{"compound": "Na2Nb2Se3S", "space_group": "P3m1", "system": "neutral H interstitial, 32-atom cell, from the pure elements", "method": "AM05", "remark": "doubtful: it includes the strain energy of another functional's geometry", "formation energy [eV]": 0.49}